Relaxed structures from a DFT study of the aqueous oxidation of the Si-Si bond of Si(OH)3-SiH2SiH3 (a cluster model of silicon) by peracetic acid; 3 further explicit waters, multistep oxidation

They can include metastable forms and fragments. Learned potentials proposed many of the starting structures.

The reactants' complex (2 C, 18 H, 9 O and 3 Si atoms, singlet), relaxed in B3LYP-D4 in a continuum of water:
32
pbc="F F F"
O 1.041 0.641 1.161
Si 0.389 -0.795 1.659
O -0.516 -0.485 2.981
O 1.591 -1.851 2.091
Si -0.796 -1.83 -0.076
Si 0.29 -1.629 -2.147
O -0.36 2.762 0.485
O -0.775 2.345 -0.818
C -2.051 1.9 -0.856
C -2.439 1.532 -2.254
O -2.762 1.814 0.125
O -2.233 1.554 2.853
O 3.101 0.504 -0.489
O 3.602 -2.123 0.112
H 1.807 0.618 0.507
H -1.834 2.355 3.228
H 2.092 -1.68 2.906
H -2.127 -1.17 -0.178
H -1.023 -3.268 0.238
H -0.586 -2.108 -3.249
H 0.637 -0.208 -2.408
H 1.542 -2.431 -2.161
H 0.181 1.967 0.784
H -1.638 1.738 -2.974
H -2.687 0.459 -2.267
H -3.346 2.094 -2.522
H -1.16 0.28 2.957
H -2.341 1.749 1.895
H 2.841 0.61 -1.417
H 3.354 -0.449 -0.392
H 3.294 -2.726 -0.582
H 2.913 -2.169 0.808

The products' complex (2 C, 18 H, 9 O and 3 Si atoms, singlet), relaxed in B3LYP-D4 in a continuum of water:
32
pbc="F F F"
O -0.901 0.125 0.913
Si 0.605 0.304 1.544
O 0.812 1.866 1.969
O 1.743 -0.231 0.504
Si 0.032 -1.752 3.823
Si -2.04 -2.416 2.931
O 0.742 -0.572 2.904
O -0.463 0.421 -2.683
C -0.576 -0.867 -2.407
C 0.002 -1.761 -3.462
O -1.094 -1.286 -1.372
O 2.115 1.33 -1.716
O -1.471 2.111 -0.985
O 0.914 3.368 -0.322
H -1.01 -0.451 0.115
H 0.861 2.517 1.226
H 1.926 0.297 -0.311
H -0.137 -1.221 5.201
H 0.96 -2.91 3.887
H -2.577 -3.524 3.768
H -3.023 -1.302 2.947
H -1.89 -2.912 1.539
H -1.495 1.561 -0.174
H -0.163 -2.815 -3.209
H -0.448 -1.525 -4.438
H 1.083 -1.561 -3.541
H 2.948 1.315 -2.212
H 1.423 1.046 -2.343
H -0.719 2.725 -0.818
H -0.889 1.036 -1.982
H 1.239 4.277 -0.402
H 1.49 2.809 -0.895

An intermediate (2 C, 18 H, 9 O and 3 Si atoms, singlet), relaxed in B3LYP-D4 in a continuum of water:
32
pbc="F F F"
O 1.197 0.867 0.801
Si -0.362 0.246 0.634
O -0.736 -0.339 -0.905
O -1.045 1.816 0.167
Si -1.876 0.034 2.448
Si -3.85 -0.849 1.537
O 0.115 -1.427 1.246
O 0.947 -2.273 0.369
C 2.261 -2.194 0.619
C 3.026 -3.218 -0.166
O 2.753 -1.393 1.398
O 2.309 2.486 -1.065
O -0.093 2.943 -1.866
O -0.621 0.892 -3.322
H 1.832 0.215 1.16
H -0.524 -1.274 -1.038
H -1.075 2.461 0.889
H -1.455 -0.825 3.588
H -2.199 1.378 3.013
H -4.952 -0.969 2.532
H -4.336 0.016 0.428
H -3.597 -2.204 0.976
H 1.987 1.901 -0.328
H 2.428 -3.642 -0.982
H 3.944 -2.756 -0.555
H 3.313 -4.025 0.527
H -1.492 0.901 -3.747
H 2.755 3.231 -0.635
H -0.289 2.237 -2.578
H 0.906 2.868 -1.653
H -0.734 0.367 -2.487
H -0.538 2.529 -1.005

A reactant or product on its own (8 H, 4 O and 3 Si atoms, singlet), relaxed in B3LYP-D4 in a continuum of water:
15
pbc="F F F"
O -1.143 -2.718 -0.584
Si -0.497 -1.271 -0.981
O -1.545 -0.024 -0.81
O -0.045 -1.522 -2.53
O 0.758 -0.89 -0.033
Si 1.474 0.185 1.003
Si 0.202 2.147 1.241
H -1.478 -2.849 0.316
H -2.38 -0.037 -1.302
H 0.369 -0.795 -3.018
H 2.822 0.503 0.466
H 1.645 -0.488 2.315
H 0.004 2.818 -0.069
H -1.124 1.862 1.846
H 0.938 3.078 2.14
